sulvanite-type copper vanadium telluride (space group P-43m, no. 215) by r2SCAN+rVV10 => shear modulus μ 22.2 GPa, Young's modulus 55.5 GPa, negative ratio of transverse to axial strain 0.25, volumetric mass density 6.25 g cm⁻³, incompressibility K 37.0 GPa, universal elastic anisotropy index 0.01